When K3TaSeTe3 in R3m is calculated with HISS, the calculated maximum gap around the Fermi energy is 2.299 eV and the calculated energy gap between occupied and unoccupied states is 2.299 eV.

We ran PET-OMat-S (machine-learned potential) on LaRh4Sn6 in I-42m and found that its E_form is -0.60 eV per atom.